First-principles data

| Compound | Space group | System | Theory | Remark | Result | expt. |
|---|---|---|---|---|---|---|
| Ta$_2$Se$_3$ | P2$_1$/m | under biaxial strain of -1.5% in the (100) plane | PET-OMAD-S (machine-learned potential) | - | energy relative to the unstrained cell 4.505 meV/atom; mean in-plane stress, positive in tension -2.580 GPa | - |
| Os2Al3Ga | C2 | - | r2SCAN meta-GGA | - | mean electron effective mass 0.55 m_e | - |
| In5GaAlN7 | R3m | -1.5% uniaxial strain along [0001], other dimensions held | HSE06 hybrid DFT | - | theoretical band gap 1.8 eV | - |
| Pt$_2$Ni$_3$Sn$_4$ | P3m1 | - | AM05 | - | density of states within about 0.2 eV of the Fermi level 0.466 states/eV per atom | - |
| Mn$_2$Co$_3$Al | Cmmm | - | r2SCAN meta-GGA | - | volume 11 Å³/atom | - |
| C$_{14}$H$_{18}$Ag$_2$Cl$_4$N$_2$ | C2/m | under biaxial strain of -1.5% in the (001) plane | r2SCAN meta-GGA | - | theoretical band gap 0.8 eV | - |
| SrCaCu2As2 | P-3m1 | - | DFT-LDA | - | density of states within about 0.2 eV of the Fermi level 0.124 states/eV per atom | - |
| CaAgTeF | P4/nmm | - | HSE06 hybrid DFT | - | theoretical smallest direct gap 2.162 eV | - |
| HgZn$_5$S$_5$Se | P3m1 | - | GGA-PBEsol | - | lattice constant a 3.866 Å; lattice constant c 19.20 Å; density 5.122 g/cm³; mean distance to the nearest neighbour 2.347 Å | - |
| Ca3PdGa3Ge2 | P-62m | +1% biaxial strain in the (0001) plane | GGA-PBEsol | - | density of states within about 0.2 eV of the Fermi level 0.305 states/eV per atom; energy relative to the unstrained cell 1.185 meV/atom; mean in-plane stress, positive in tension 1.216 GPa | - |
| In2AlAs3 | Cmcm | on the lattice of In2AlSb3 | DFT-LDA | - | density of states within about 0.4 eV of the Fermi level 0.534 states/eV per atom | - |
| Pb$_3$Cd$_2$Se$_5$ | R-3m | under uniaxial strain of +2% in the [11-20] direction, other dimensions fixed | HSE06 hybrid DFT | - | mean distance to the nearest neighbour 2.959 Å; shortest distance from Se to its first shell of neighbours 2.855 Å; longest distance from Se to its first shell of neighbours 3.082 Å | - |
| Co$_2$Pt$_3$Ni$_2$ | Cm | - | MACE-MPA-0 (machine-learned potential) | - | shear modulus (Hill average) 85.73 GPa; Young's modulus (Hill average) 228.5 GPa; Poisson's ratio (Hill average) 0.333; longitudinal speed of sound in a polycrystal 4.830 km/s; transverse speed of sound in a polycrystal 2.417 km/s; elastic Debye temperature 341.0 K | - |
| GaInAl2N4 | C2/m | -1.5% uniaxial strain along [001] | HSE06 hybrid DFT | - | lattice constant a 10.02 Å; lattice constant b 3.007 Å; lattice constant c 5.144 Å; density 6.415 g/cm³; mean distance to the nearest neighbour 2.041 Å; shortest distance from Al to its first shell of neighbours 1.987 Å | - |
| C$_6$H$_{10}$Br$_2$N$_2$Pt | P2$_1$/c | under 4 GPa | rVV10 | - | theoretical smallest direct gap 2.063 eV | - |
| K2CdGeTe4 | I-42m | - | HSE06 hybrid DFT | - | formation energy -0.7 eV/atom | - |
| Sr$_2$CaSe$_3$ | Cmcm | shear strain of +2.25% between the [001] and [010] directions | GGA-PBEsol | doubtful | mean electron effective mass 0.50 m_e | - |
| ScICl | P1 | +1.5% (001) biaxial strain, out-of-plane dimension fixed | r2SCAN+D3(BJ) | - | theoretical band gap 0.0 eV | - |
| CS$_2$ | Pa-3 | - | r2SCAN+rVV10 | - | density 1.621 g/cm³; mean distance to the nearest neighbour 1.552 Å; lattice constant a 6.782 Å; mean distance from the S site to its first shell of neighbours 1.552 Å | CS2 (phase not stated): density 1.5539 g/cm³ (157.5 K) |
| CaCoNi$_2$Ga$_4$ | R-3m | under biaxial strain of +0.75% in the (10-10) plane | r2SCAN meta-GGA | - | density of states within about 0.2 eV of the Fermi level 0.494 states/eV per atom; energy relative to the unstrained cell 0.583 meV/atom; mean in-plane stress, positive in tension 1.056 GPa | - |
| Ga$_2$In$_2$P$_3$As | I-4m2 | - | sX-LDA | - | theoretical band gap 0.8 eV | - |
| GeSi$_8$C$_3$ | P3m1 | - | GGA-PBEsol | - | density of states within about 0.4 eV of the Fermi level 0.229 states/eV per atom | - |
| NbCo3NiAg | R3m | - | r2SCAN meta-GGA | doubtful | volume 13 Å³/atom | - |
| In$_3$Ga$_2$P$_5$ | R-3m | - | GGA-PBEsol | - | theoretical band gap 0.0 eV | - |
| CaCoS$_2$O$_8$ | C2/m | ε_[100] = +1%, uniaxial | HSE06 hybrid DFT | - | volume 13 Å³/atom | - |
| CrMo3C2N2 | P3m1 | - | HSE06 hybrid DFT | - | formation energy -0.1 eV/atom | - |
| Bi12HfO20 | I23 | +2.4% biaxial strain in the (001) plane | PET-OMAD-S (machine-learned potential) | - | volume 17 Å³/atom | - |
| Y$_4$Ag$_3$In | P4/mmm | - | r2SCAN meta-GGA | - | density of states within about 0.2 eV of the Fermi level 0.683 states/eV per atom | - |
| C17H15NO4 | P1 | -1% biaxial strain in the (001) plane | DFT-LDA | - | theoretical band gap 2.2 eV | - |
| FeCo$_3$ | P4/mmm | - | PBEsol+SOC | - | net magnetic moment 1.9 μB/atom | - |
| CsRb$_3$P$_2$F$_{10}$ | Pmm2 | - | r2SCAN meta-GGA | - | shear modulus (Hill average) 7.93 GPa; Young's modulus (Hill average) 20.97 GPa; Poisson's ratio (Hill average) 0.322; longitudinal speed of sound in a polycrystal 2.974 km/s; transverse speed of sound in a polycrystal 1.523 km/s | - |
| Ti$_4$Ni$_4$GeSi$_3$ | Pm | ε_[100] = -1%, uniaxial | GGA-PBEsol | - | volume 13 Å³/atom | - |